Co2LiSbSe4 in I-42m, (001) in-plane biaxial strain of -1.5% / r2SCAN meta-GGA / mean atomic volume: 22.0 Å³ per atom
Sc2Sb2Se3Te3 in Imm2 / PET-MAD-S 1.6 (machine-learned potential) / formation enthalpy: -0.68 eV/atom